{"compound": "In3Al2As4Sb(100) surface", "space_group": "Imm2", "system": "8.5 Å thick", "method": "DFT-r2SCAN", "theoretical band gap Eg [eV]": 1.2}
{"compound": "InAl4PAs4", "space_group": "Imm2", "system": "neutral P-on-In antisite, 50-atom cell, from the pure elements", "method": "DFT-HSE06", "remark": "doubtful: it includes the strain energy of another functional's geometry", "energy of formation [eV]": 2.6}